(Ca, Sn)-codoped w-GaN with Ca on 16.7% and Sn on 16.7% of cation sites, stress-free, one quasi-random Ga32Ca8Sn8N48 cell by r2SCAN+rVV10 (remark: not checked against measurements) → lattice constant a 3.329 Å, lattice constant c 5.351 Å
MgIn₃ in Pm-3m by r2SCAN meta-GGA → lattice constant a 4.598 Å [measured: a = 4.6 Å (L1_2 (AuCu3 type))]
wurtzite ZnO with Li on 25% of the cation sites and In on 25% of the cation sites, stress-free, one quasi-random Zn24Li12In12O48 cell by r2SCAN+rVV10 (remark: not checked against measurements) → lattice constant a 3.315 Å, lattice constant c 5.076 Å
polar orthorhombic (Pca21) HfO2 with Ti on 18.8% of the cation sites, stress-free, one quasi-random Hf26Ti6O64 cell by r2SCAN meta-GGA (remark: not checked against measurements) → lattice constant a 5.251 Å, lattice constant b 4.973 Å, lattice constant c 5.023 Å
layered hexagonal Al₀.₆₇Sc₀.₃₃N (layers constrained to be planar) co-doped with 2.08% Ca on the cation sublattice and 2.08% O on the anion sublattice, stress-free, one quasi-random Al31Sc16CaN47O cell by r2SCAN meta-GGA (remark: not checked against measurements) → lattice constant a 3.446 Å, lattice constant c 4.304 Å
yttrium-doped wurtzite AlN (16.7% of cation sites), (0001) film at +1% biaxial strain, one quasi-random Al40Y8N48 cell by r2SCAN+rVV10 (remark: not checked against measurements) → lattice constant a 3.256 Å, lattice constant c 5.033 Å
bulk fcc Ni, stress-free by r2SCAN+rVV10 (remark: not checked against measurements) → lattice constant a 3.469 Å
(Li, In)-codoped w-ZnO with Li on 4.17% and In on 4.17% of cation sites, stress-free, one quasi-random Zn44Li2In2O48 cell by r2SCAN meta-GGA (remark: not checked against measurements) → lattice constant a 3.247 Å, lattice constant c 5.213 Å